Calculated properties

Compound	Symmetry	System	Functional	Remark	Result
magnesium selenate (MgSeO4)	Cmcm	-	DFT-HSE06	-	calculated smallest direct gap 5.18 eV; density 3.88 g/cm^3
TaNi2Te	P21/m	-	a learned potential, on a structure that the potential relaxed and DFT didn't	-	MLIP-relaxed volume (no DFT relaxation) 17.03 Å³/atom; MLFF formation energy E_form of the MLFF-optimised structure without DFT re-optimisation -0.254 eV atom⁻¹; ML-potential decomposition energy (negative if stable, structure relaxed by the potential and not by DFT) 143 meV atom⁻¹
β-copper aluminum dioxide(010)	-	-	DFT-r2SCAN	perhaps lowered by a distortion	surface energy per unit area 1.2 J/m2
Cs2AgGaBr4Cl2(112)	I4/mmm	-	r2SCAN+rVV10	-	surface energy per unit area 0.2 J/m2
YFe3RhAs12	R-3	temperature: 300	DFT-r2SCAN	-	κph ∥ c (300 K, BTE, r2SCAN) 1.80 W m⁻¹ K⁻¹
CuTe5	Cmcm	-	r2SCAN+rVV10	-	density 6.78 g/cm^3; energy relative to competing phases 64 meV atom⁻¹; crystal binding energy relative to isolated atoms 2.71 eV atom⁻¹; total density of states (TDOS) at EF 0.46 per eV per atom
CaZnAlGe2	P3m1	-	DFT-r2SCAN	-	net spin moment 0.0 μB per atom
BaAu2O2	I41/amd	-	DFT-r2SCAN	-	ΔEf -1.3 eV atom⁻¹
NaCd2AlTe4	Pmn21	-	an optimally tuned hybrid with spin-orbit coupling	-	calculated VBM–CBM gap 2.5 eV
Ni3GaGe2	P6/mmm	spin-orbit: if heavy	phonons alone in r2SCAN, at 300 K	-	ρph(300 K) from r2SCAN with any SOC correction 12.13 μΩ·cm; electron λ_mfp (300 K, r2SCAN, any SOC correction applied) 12.1 nm
Hf5Al6C9	R-3m	-	DFT-r2SCAN	-	net spin moment 0.0 μB per atom
TiBeGe	P63/mmc	spin-orbit: if heavy	DFT-r2SCAN	-	r2SCAN resistivity of a square wire of width 8 nm at 300 K, including any spin-orbit correction 44.1 μΩ·cm
Gd3CuO6	P-1	-	HSE06, on the structure from r2SCAN+U	-	electronic dielectric constant 4.74
YCu2Ge2	I4/mmm	-	DFT-r2SCAN	-	incompressibility 111 GPa
divanadium pentoxide (V2O5)	P42/mbc	-	r2SCAN+U	-	net spin moment 0.0 μB per atom
Re2IrGaGe4	P-4n2	-	DFT-r2SCAN	-	ΔEf 0.0 eV atom⁻¹
InSn4Sb7	P-3m1	-	r2SCAN+rVV10	-	incompressibility 58 GPa
CuNi5S4	C2	-	DFT-PBEsol	-	calculated VBM–CBM gap 0.0 eV
NaPd3Hg5(322)	Aem2	-	DFT-r2SCAN	-	surface energy per unit area 0.6 J/m2
YN	P63/mmc	temperature: 300	Boltzmann equation in PET-MAD, on a structure that the potential relaxed and DFT didn't	-	average κL at 300 K (MLIP, BTE) 9.70 W m⁻¹ K⁻¹; maximum directional lattice thermal conductivity κ_lat at T = 300 K (BTE with MLIP force constants) 11.87 W m⁻¹ K⁻¹; lowest principal lattice thermal conductivity (LTC) at 300 K from a phonon BTE calculation with a machine learning potential (MLP) 8.62 W m⁻¹ K⁻¹; κL,max/κL,min at 300 K (MLIP, BTE) 1.38; MLIP-BTE average κ_lat at 300 K with no isotope scattering 9.70 W m⁻¹ K⁻¹; average phonon linewidth-to-frequency ratio at 300 K from the Boltzmann transport equation with a machine-learned interatomic potential 3.05 %
Be3AlN3	P63/mmc	-	DFT-HSE06	-	calculated smallest direct gap 6.92 eV; density 3.19 g/cm^3; energy relative to competing phases 70 meV atom⁻¹
CoMoTe4	R3m	-	r2SCAN+rVV10	-	calculated VBM–CBM gap 0.0 eV
Sc2Ti4O11	C2/c	-	DFT-r2SCAN	-	average volume per atom 11 Å³/atom
NH4Ga4F12	I-43m	-	DFT-r2SCAN	-	density 3.67 g/cm^3; energy relative to competing phases 136 meV atom⁻¹; crystal binding energy relative to isolated atoms 3.89 eV atom⁻¹; total density of states (TDOS) at EF 0.05 per eV per atom
ScAl3O6	Cm	-	DFT-r2SCAN	-	ΔEf -3.4 eV atom⁻¹
HfIrSn	P-62c	-	DFT-r2SCAN	-	ΔEf -0.8 eV atom⁻¹
Ni6SiO8	Fm-3m	-	r2SCAN+U	-	average volume per atom 9 Å³/atom
Se8S	C2	temperature: 300	r2SCAN+rVV10	-	κph ∥ c (300 K, BTE, r2SCAN) 3.20 W m⁻¹ K⁻¹
SbTe2	P21/c	temperature: 300	r2SCAN+rVV10	-	κph ∥ c (300 K, BTE, r2SCAN) 0.44 W m⁻¹ K⁻¹
Ga6Se5S4(001)	Pmmn	-	r2SCAN+rVV10	-	surface energy per unit area 0.1 J/m2
NiCuAl3	P-3m1	-	DFT-r2SCAN	-	calculated VBM–CBM gap 0.0 eV
Al5O3(PO4)3	C2	-	DFT-r2SCAN	-	static dielectric constant κ 5